Calculated properties

[r2SCAN-D4//ωB97X-D3(BJ)] gas-phase ion-pair dissociation e⁻ + YCl2I → YCl2⁺ + I⁻ + e⁻ (remark: not checked against measurements): thermodynamic threshold (T = 0 K) = 7.39 eV
[RPBE//rev-vdW-DF2] SiHI(a) → SiI(a) + H(a) on CoSi(100)-Co/Si (remark: a bond is so stretched that an adsorbate may be little more than its pieces): energy barrier for the surface reaction from the adsorbed initial state = 0.08 eV
[r2SCAN+rVV10] (2×2) phase of oxygen on Ru(0001) (0.25 monolayer, threefold hcp sites) after fluorine adsorption to a coverage of 4.0 atoms nm⁻², in-plane supercell area: 1.01 nm2 (remark: from a provisional projection): average F–Ru ICOHP of added F bonded to 1 Ru = -3.88 eV, mean ICOBI per F–Ru bond, added F with 1 Ru neighbors = 0.44
[r²SCAN] zirconium mononitride (space group Fm-3m, No. 225), freestanding 0.4 nm (111) film, 3 atomic layers thick, Zr-terminated top and bottom, current in the [10-1] direction at 300 K (remark: not checked against measurements; magnetic here, unlike the bulk, perhaps spuriously): Sharvin conductance per width G_Sh/W at a Fermi-level offset of -0.2 eV = 4.96 G₀/nm, Sharvin conductance per width G_Sh/W at a Fermi-level offset of -0.1 eV = 5.13 G₀/nm, Sharvin conductance per width G_Sh/W at a Fermi-level offset of +0.1 eV = 5.84 G₀/nm, Sharvin conductance per width G_Sh/W at a Fermi-level offset of +0.2 eV = 6.35 G₀/nm
[r2SCAN-D4/SMD//B3LYP-D4] aqueous cleavage of the Si-Cl bond of Si(OSiH3)2(OH)-Cl (a cluster model of SiO2 with leftover Cl) by water (helped by HF), with 3 extra explicit water molecules and 1 M etchant, via an associative route (remark: this method missed its lab check; the change with temperature is unreliable): log10 of the per-bond transition state theory rate in s⁻¹ at 80 °C in 1 M etchant = 4.8
[r2SCAN-D4/SMD//B3LYP-D4] peracetic acid oxidation of the Ge-H bond of the germanium model cluster Ge(GeH3)3-H in water, 3 additional explicit water molecules, 1 M etchant, single-step oxidation (remark: this method missed its lab check): reactant-complex free energy at 25 °C, referenced to the free reactants = 21.8 kJ mol⁻¹, G(TS) − G(separated reactants) at 25 °C for forming Ge-O and H-O while breaking Ge-H and O-O = 58.3 kJ mol⁻¹, relative Gibbs energy of the post-reaction complex (25 °C, separated reactants as zero) = -334.9 kJ mol⁻¹
[r²SCAN] Cl on the Al site at the coincidence interface between NiAl(110) and Si-terminated 3C-SiC(111), solute coverage 1 atom per 1.16 nm², 10:14 coincidence cell, 10.9° rotation, SiC strained 1.4% and -0.6% (remark: this method missed its lab check; an idealized interface, with no sites tried inside the SiC): Δ(2γ_int) per solute atom in the Rice-Wang model, solute on the NiAl fracture surface (negative = embrittling) = -1.28 eV, change in work of separation per unit area, solute on the NiAl fracture surface = -0.18 J/m²
[ωB97M-V//ωB97X-D3(BJ)] gaseous GaH2(PMe3), name: dihydrido(trimethylphosphine)gallium (remark: not checked against measurements): adiabatic ionization energy = 5.21 eV
[r2SCAN+rVV10] (Sc, Nb) co-doped monoclinic ZrO2 (P21/c) with 3.12% Sc and 3.12% Nb on the cation sites, no applied stress, one SQS realization with cell contents Zr30ScNbO64 (remark: not checked against measurements): computed band gap (counting any defect levels) = 3.52 eV
[HSE06 ΔSCF] polar-oriented Al0.25Ga0.75N with SiO2 overlayers, Si atom (bonded to 4 O at 1.59 to 1.67 Å; 2.3 Å into the amorphous SiO2 from the interface at the N face (000-1) of Al0.25Ga0.75N) in a stack (remark: atoms' shifts narrowly missed their lab check; one small model of the interface; the frozen core made Si's shifts 12% too large in test molecules): ΔBE(Si 2p) vs. the amorphous SiO2 interior mean = -0.91 eV
[r2SCAN+rVV10] HfO2 (polar orthorhombic Pca2₁) doped with Er on 12.5% of the cation sublattice and charge-balanced by vacancies on 3.12% of O sites, 0 GPa, one Hf28Er4O62 quasirandom supercell, spatially uniform +P to −P switching, tetragonal pathway (remark: this method missed its lab check; real films switch at far lower fields): E_c,int from the path's maximum slope, forward direction = 9.8 MV/cm, intrinsic switching field from the maximum slope of the energy path, backward = 3.2 MV/cm
[ωB97M-V/SMD//B3LYP-D4 with no outer waters] Cu(H2O)4+ + CHO2- = Cu(CHO2)(H2O)2 + 2 H2O (in aqueous solution), ligand, in any protonation state: formate (remark: this method missed its lab check; the method's mean absolute error on like measurements is 8.1 log units): lg K for complex formation at 25 °C = 6.0, standard Gibbs free energy of reaction at 25 °C = -34.0 kJ mol⁻¹